K₂UBr₆ (Fm-3m)
functional: DFT (r2SCAN)
energy of formation: -1.88 eV/atom